Formula  Space group  Case  Method  Remark  Result
intermetallic RuTi  Pm$\bar{3}$m  palladium diffusion by exchange with a vacancy, Ti-site substitutional–vacancy pair, vacancy also on the Ti site  RPBE on r2SCAN geometries  the same calculation in r2SCAN missed its lab check; may not be converged with the cell's size; an upper bound  diffusion activation energy at constant vacancy concentration 2.70 eV
surface reaction CH$_{3}$CH$_{2}$CH$_{2}$C* → CH$_{3}$CH$_{2}$CHC* + H* over θ-CuAl$_{2}$(101) (Al/Cu termination)  -  -  RPBE//rev-vdW-DF2  not checked against measurements  reaction energy relative to isolated adsorbed species, without coadsorbate interactions 0.06 eV
trimolybdenum silicide  Pm$\bar{3}$n  sulfur interstitial defect, S at its most stable position, relative to S$_{2}$ gas  RPBE on rescaled r2SCAN geometries  not checked against measurements  heat of solution without zero-point correction 4.94 eV; dissolution energy with r2SCAN zero-point correction 5.00 eV
aluminum nitride  -  hafnium-germanium pair (Hf$_\text{Al}$–Ge$_\text{Al}$), charge +1, spin 1/2, about C1 symmetry, nucleus: Al with 4 N at 1.87 to 1.90 Å, 3.15 Å from the atom with the most spin  HSE06  this charge is never the stable one  ²⁷Al C$_{Q}$ -2.80 MHz; η$_{Q}$ 0.32; Voronoi atomic spin population ρ 0.010 electrons; N$_{s}$↑ − N$_{s}$↓ in the atom's PAW sphere 0.002 electrons; spin-up minus spin-down p occupation in the atom's PAW sphere 0.003 electrons; d-orbital spin population in the atom's PAW sphere 0.002 electrons
the reaction HfCpCl3* + H* → HfCpCl2* + HCl* on Si-terminated HfSi(210) (axes b < c < a)  -  -  harmonic transition-state theory on r2SCAN+rVV10//rev-vdW-DF2  the same calculation in rev-vdW-DF2 missed its lab check on barriers; a reactant or product has no intact minimum  200 °C forward rate constant per site at unit coverages, log10(k/s⁻¹) -7.8; 300 °C forward rate constant per site at unit coverages, log10(k/s⁻¹) -4.0; 400 °C forward rate constant per site at unit coverages, log10(k/s⁻¹) -1.3
H-covered Si(110) (one H on each first-layer Si) after incorporating 4.8 HCl units per nm² of surface  -  recoil ejection of SiHCl2 from the surface, entire SiHCl$_{2}$ fragment knocked perpendicularly away from the surface, initially held by 1 Si–Si bond with its Si atom 1.91 Å lower than the highest atom, lateral cell area 1.25 nm², 0 K  HSE06 on r2SCAN geometries  the same calculation in r2SCAN missed its lab check on differences between elements' cohesive energies  neutral SiHCl$_{2}$ removal energy at frozen geometry 2.74 eV
the gas-phase dissociation ScH(NMe2)2⁻ → Sc(NMe2)2 + H⁻  -  -  ωB97M-V//ωB97X-D3(BJ)  not checked against measurements  0 K dissociation energy 2.74 eV
tantalum diboride  P6/mmm  ruthenium diffusion by exchange with a vacancy, Ta-site substitutional–vacancy pair, vacancy also on the Ta site  optB86b-vdW on r2SCAN geometries  the same calculation in r2SCAN missed its lab check  diffusion activation energy at constant vacancy concentration 4.69 eV
interstitial H near the HfSiO$_{4}$/Si(001) interface  -  7.9 Å into the Si from interface 2, the lower (001) face of Si against HfSiO4, bonded to 2 Si at charge +1, bonded to 1 Si at charge -1, Fermi level at the VBM of Si, against H2 molecules  HSE06  one site in one model; not checked against measurements  defect formation energy in charge state +1 0.88 eV; defect formation energy in charge state 0 1.71 eV; defect formation energy in charge state -1 2.44 eV
zirconium silicate  I4$_{1}$/amd  vacant zirconium site, charge -1, spin 1/2, about C1 symmetry, nucleus: O with 1 Si at 1.63 Å and 2 Zr at 2.13 to 2.34 Å, 2.76 Å from the atom with the most spin  HSE06  this charge is never the stable one; the state is in doubt  isotropic ¹⁷O hyperfine constant A$_{iso}$ -6.29 MHz; anisotropic part b of the ¹⁷O hyperfine interaction (A∥ = a$_{iso}$ + 2b) -5.54 MHz; Voronoi atomic spin population ρ 0.029 electrons; N$_{s}$↑ − N$_{s}$↓ in the atom's PAW sphere 0.001 electrons; spin-up minus spin-down p occupation in the atom's PAW sphere 0.026 electrons
β-Si$_{3}$N$_{4}$(10$\bar{1}$0) surface with 4.5 NH$_{2}$ groups and 4.5 NH groups per nm²  -  etch step (*N)2SiF2 + HCl(g) → (*N)SiClF2 + *NH (HCl breaking the Si-N back bond; once the site has reacted with 1 HF), in-plane cell area of 1.32 nm²  r2SCAN+rVV10  charges from the smooth valence density  total Bader charge of the gas-derived atoms in the adsorbed product state -0.31 e
InGaAs2  -  recoiling Ga atom, CuAu-ordered zinc blende structure, bonded to 4 As, 144-atom cell at 0 K, kicked along [0.33 -1 -0.5], 25° from pointing at a bonded neighbour, on a line that passes 1.0 Å from the As atom 2.3 Å ahead, one trajectory after a recoil of 11.9 eV  r2SCAN molecular dynamics  -  distance between the recoiling atom and its original site 6.96 fs into the recoil 0.40 angstrom; distance between the recoiling atom and its original site 8.99 fs into the recoil 0.51 angstrom; distance between the recoiling atom and its original site 13.29 fs into the recoil 0.73 angstrom; distance between the recoiling atom and its original site 18.23 fs into the recoil 0.94 angstrom; distance between the recoiling atom and its original site 27.94 fs into the recoil 1.22 angstrom; distance between the recoiling atom and its original site 40.45 fs into the recoil 1.50 angstrom
HfO$_{2}$:(Al,Ta) in the polar Pca2₁ phase, on 6.25% and 6.25% of cation sites respectively  -  (001)-oriented film at -2% biaxial strain, single Hf$_{28}$Al$_{2}$Ta$_{2}$O$_{64}$ special quasirandom structure, lowest unconstrained polarization-switching path found for 32 formula units  r2SCAN+rVV10  not checked against measurements; the path passes a structure below both polar states  polarisation switching barrier 37.0 meV per formula unit
amorphous In-Ga-Zn oxide (In:Ga:Zn = 1:4:1)  -  Zn atom (neighbours O at 1.91, 1.96 and 2.04 Å; H at 1.72 Å; nearest metal Zn at 2.76 Å; 1.72 Å from the defect) at an O vacancy holding two H (charge 0; as two H on metals; the missing O was bonded to 1 In, 1 Ga and 2 Zn; nearest metals Zn at 1.9 Å, Zn at 2.0 Å, In at 2.2 Å, Ga at 2.3 Å and Ga at 3.6 Å)  HSE06 on r2SCAN geometries  such values missed their lab check; a learned potential made the glass; includes a lasting rearrangement of the glass  nuclear quadrupole coupling constant C_Q of ⁶⁷Zn -21.5 MHz; asymmetry parameter η of the electric field gradient tensor 0.80
a-InGaZnO (In:Ga:Zn = 2:3:1)  -  O atom (bonded to 2 In and 1 Zn; 3.65 Å from the defect) at interstitial H (charge -1; as H on metal; nearest metals In at 1.9 Å, In at 2.0 Å, Ga at 2.7 Å, In at 3.1 Å and Zn at 3.2 Å)  r²SCAN  not checked against measurements; a learned potential made the glass; usually not the lowest form at this charge; includes a lasting rearrangement of the glass; without the cell's charged background, about 0.2 eV higher per unit of positive charge; with the core hole its sign may differ  O 1s binding energy shift without final-state effects, relative to the O average in the defect-free film -0.06 eV; O 1s binding energy shift in the initial-state approximation, relative to the same atom without the defect 0.07 eV
Ir(111) (clean surface)  -  surface Ir atom (bonded to 9 Ir, and to Mo of the adsorbate; 0.1 Å above the adsorbate-free surface's top heavy atom) beside the adsorbed product of the step MoCl5 → MoCl4* + Cl*, surface coverage 0.98 nm⁻²  r2SCAN ΔSCF on r2SCAN+rVV10 geometries  its lab check passed, but had no case like this; the product may have lower forms  Ir 4f7/2 binding energy (referenced to the Fermi level, calibrated to one measured line) 60.87 eV; Ir 4f7/2 chemical shift referenced to the substrate's own Ir 4f7/2 line 0.06 eV; Ir 4f7/2 CLS in the initial-state approximation, relative to the substrate peak -0.13 eV; final-state (screening) contribution to the Ir 4f7/2 binding energy shift from the substrate line 0.19 eV
(2×1) Ge(100) dimer surface with OH–dimer–H units, OH consistently on the same side of the row  -  recoil ejection of H from the surface, one trajectory with 5.664 eV imparted along the outward normal to the topmost atom, H, held to the surface by 1 H-O bond, 1.28 nm² surface cell at 0 K  r2SCAN molecular dynamics  -  H kinetic energy perpendicular to the surface at 1.72 fs 3.99 eV; H kinetic energy perpendicular to the surface at 3.96 fs 1.49 eV; H kinetic energy perpendicular to the surface at 8.47 fs 0.38 eV; H kinetic energy perpendicular to the surface at 14.99 fs 0.22 eV; H kinetic energy perpendicular to the surface at 22.67 fs 0.20 eV
(Be, Ti) co-doped layered hexagonal AlN with 8.33% Be and 8.33% Ti on the cation sites, layers held flat  -  stress-free, Al$_{40}$Be$_{4}$Ti$_{4}$N$_{48}$ SQS supercell, one configuration  r2SCAN+rVV10  -  average QTAIM atomic charge of Al 2.53 e; average QTAIM atomic charge of Be 1.75 e; average QTAIM atomic charge of Ti 2.06 e; average QTAIM atomic charge of N -2.42 e
gallium nitride  -  phosphorus-iron pair (P$_\text{N}$–Fe$_\text{Ga}$), charge +1, spin 2, about C3v symmetry, nucleus: Fe with 3 N at 1.91 Å and 1 P at 2.22 Å, part of the defect and with the most spin  PBEsol on HSE06 geometries  transition-metal guests' couplings missed their lab check; may be spin-contaminated; the orbital term is left out, and may be large  isotropic ⁵⁷Fe hyperfine coupling constant A$_{iso}$ -8.87 MHz; iron-57 axial hyperfine constant (A∥ − A$_{iso}$)/2 -3.65 MHz
the reaction SiH2Cl2* → SiH2Cl* + Cl* on Co/Si-terminated CoSi(100) precovered with 4.3 PF3 per nm²  -  1.17 nm² cell  rev-vdW-DF2  not checked against measurements  reaction energy relative to isolated adsorbed species, without coadsorbate interactions -0.32 eV
amorphous InGaZnO4  -  one N2 molecule, at one cell's lowest site, centred 1.25 Å from the nearest atom of the undisturbed glass, closest contact N to In 2.45 Å  PBE0-D3(BJ) on r2SCAN+rVV10 geometries  not checked against measurements; a learned potential made the glass; bonds of the glass change  insertion energy (from the gas phase, negative when bound) 1.26 eV
CH2 adsorbed on Ru(0001) precovered with 9.8 CO per nm²  -  1.02 nm² cell  rev-vdW-DF2  -  net charge of the adsorbed species by Bader analysis -0.29 e; adsorption-induced work function change -0.12 eV; highest harmonic vibrational frequency of the adsorbate 2956 1/cm
fluorinated silicate glass (SiOF) containing 7 at.% F (Si$_{36}$F$_{8}$O$_{68}$ cell)  -  reaction Si-O + HBr → Si-Br + H-O of one molecule with one Si-O bond, for a single 1.62 Å bond selected for its low transition-state energy, attacked Si coordinated by 1 F and 3 O, leaving O by 2 Si, Si–O–Si angle 133°  PBE0-D3(BJ) on r2SCAN+rVV10 geometries  not checked against measurements; the glass is a bond-switching model  energy of the pre-reaction complex relative to the gas-phase molecule and the bare glass -0.37 eV
Mg monomer at a close-packed step on Cu(100)  -  -  transition-state theory on r2SCAN+rVV10  this method missed its lab check on barriers  per-path rate constant for interlayer hopping down the step at 25 °C 3300 s⁻¹; per-path rate constant for interlayer hopping down the step at 100 °C 240000 s⁻¹; per-path rate constant for interlayer hopping down the step at 250 °C 3e+07 s⁻¹; per-path rate constant for interlayer hopping down the step at 400 °C 4.5e+08 s⁻¹
SiO$_{2}$/4H-SiC(11$\bar{2}$0) stack  -  Si atom (bonded to 3 O at 1.61 to 1.63 Å and 1 Si at 2.35 Å; 1.3 Å from the defect's centre; 4.8 Å into the amorphous SiO2 from the interface) at an O vacancy (charge 0; 4.4 Å into the amorphous SiO2 from the interface) in a stack  PBEsol ΔSCF on HSE06 geometries  atoms' shifts narrowly missed their lab check; one small model of the interface; the frozen core made Si's shifts 12% too large in test molecules  E$_{B}$(Si 2p, with defect) − E$_{B}$(Si 2p, same atom without defect) -0.44 eV; initial-state contribution to the Si 2p core-level shift relative to the same atom without the defect -0.05 eV; final-state component of the Si 2p CLS vs. the same atom in the defect-free cell -0.39 eV
La,Gd-codoped t-Hf$_{0.5}$Zr$_{0.5}$O$_{2}$ (P42/nmc) with 6.25% La and 6.25% Gd on the cation sublattice and 3.12% of O sites vacant for charge compensation  -  stress-free, Hf$_{14}$Zr$_{14}$La$_{2}$Gd$_{2}$O$_{62}$ SQS supercell, one configuration  GGA-PBEsol  the same calculation in r2SCAN+rVV10 missed its lab check; the tetragonal cell is distorted, and is tetragonal only on average  mean strain-clamped static permittivity, electronic plus ionic 39.2; smallest principal component of the clamped static dielectric tensor 26.1; intermediate principal static dielectric constant at constant strain 37.7; largest principal static relative permittivity ε^S 53.7
a-InGaZnO (In:Ga:Zn = 1:3:2)  -  O atom (bonded to 1 In and 2 Ga; 3.78 Å from the defect) at interstitial H (charge -1; as H on metal; nearest metals In at 1.9 Å, Ga at 1.9 Å, Zn at 2.0 Å, Ga at 3.1 Å and Ga at 3.3 Å)  HSE06 on r2SCAN geometries  such values missed their lab check; a learned potential made the glass; usually not the lowest form at this charge  NQCC C_Q for ¹⁷O 5.42 MHz
short-circuited ZrN(110)/Hf$_{0.5}$Zr$_{0.5}$O$_{2}$(001)/ZrN(110) capacitor with a ferroelectric Pca2_1 film  -  ordered alloy, 8 cation layers thick, ZrN (NaCl structure) strained to the film's in-plane lattice, single-domain state, abrupt interfaces, polarization zero at cubic fluorite  LDA on r2SCAN+rVV10 geometries  not checked against measurements; the electrode is strained by up to 6.4%; an electrode reconstructed  out-of-plane electric field in the film (negative when opposite to the polarization) -1.2 MV/cm
Mn at the coincidence boundary between Ir (111) and TiN (001)  -  solute coverage 1 atom per 1.02 nm², 16:11 coincidence cell, 4.3° rotation, TiN strained 3.6% and 0.3%  r²SCAN  not checked against measurements; an idealized interface, with no sites tried inside the TiN  surface segregation energy, substitutional solute in bulk Ir to the TiN fracture surface, negative if bound 2.77 eV
ferroelectric orthorhombic (Pca2_1) Hf$_{0.5}$Zr$_{0.5}$O$_{2}$(111) sandwiched between short-circuited Pt(111) electrodes  -  6 cation planes thick, ordered alloy, fcc Pt strained to fit the film, abrupt single-domain model, polarization counted from cubic fluorite, with 1/2 N added for each outermost cation at its top interface, polarized away from the top interface, at the interface that the polarization points away from  r2SCAN+rVV10  not checked against measurements; an electrode reconstructed  surface density of contacts between the film's N and the electrode's Pt 4.4 per nm²; shortest N(film)–Pt(electrode) distance 1.96 angstrom; avg. contact length, film N to electrode Pt 1.97 angstrom; surface density of contacts between the film's O and the electrode's Pt 4.4 per nm²; shortest O(film)–Pt(electrode) distance 2.06 angstrom; avg. contact length, film O to electrode Pt 2.11 angstrom
otherwise adsorbate-free GaAs(110) surface  -  reaction CH3* → CH2* + H* (decomposition of an adsorbed fragment; the group's H moves to a surface Ga atom that is two bonds from its site, and its C atom bonds to a surface As atom that is bonded to its site) at two bonded surface atoms (Ga-CH3 and As-H), surface supercell of 1.35 nm²  r2SCAN+rVV10  this method missed its lab check on barriers  activation energy 3.23 eV; activation energy of the reverse reaction 1.96 eV
platinum dialuminide  Fm$\bar{3}$m  diffusion of interstitial sulfur, S on the Pt sublattice in equilibrium, displaced Pt ejected, ambient 1 bar of S$_{2}$, dilute-limit, compound formation neglected  RPBE + harmonic transition-state theory on rescaled r2SCAN geometries and vibrations  not checked against measurements; the lowest interstitial has a host atom off its site, which may take a high barrier to reach; in the undisturbed crystal it would dissolve less, bind to vacancies much more strongly and perhaps move faster  log10 permeability in atoms/(m·s) at 800 °C 10.2